Computed values

With LDA, we obtain for alpha-SnO (space group No. 129) a mean density of states in a window of roughly ±0.4 eV centred on EF of 0.055 states/eV per atom.